{"formula": "gas-phase dissociative ionization e⁻ + V(OH)(OEt)3 → V(OEt)3⁺ + OH + 2 e⁻", "xc": "ωB97M-V//ωB97X-D3(BJ)", "remark": "not checked against measurements", "thermochemical threshold at 0 K [eV]": 10.44}